When monoclinic Ca2Ag7Al3 in P2/m, #10 is calculated with PBEsol, the mean density of states in a window of roughly ±0.4 eV centred on EF is 0.409 states/eV per atom.